Simulation summary

We ran PBE0 on Ti substituting for Sn in Sn6SiO8 [I-4m2] (1 in 12) (remark: doubtful: the moment doesn't fit the electron count, so bands are partly filled on this k-mesh) and found that its calculated widest gap near the Fermi level is 1.638 eV, its calculated gap between filled and empty levels is 0.000 eV, its net spin moment of the cell is 1 μB and its largest spin moment on one atom is 0.766 μB.

We ran PET-OMAD-S (machine-learned potential) on the (11-20) surface of TaNbC2 [R3m] (6.2 Å film) and found that its surface energy is 3.20 J/m2.

We ran DFT-PBEsol on the Ti5Cr (100) surface [Cmmm] (slab thickness = 4.5 Å) and found that its surface energy is 1.96 J/m2.

When Ru2CoNiAl4 [I4/mmm] is calculated with rev-vdW-DF2 (remark: doubtful: it includes the strain energy of another functional's geometry), the formation energy is -0.64 eV/atom.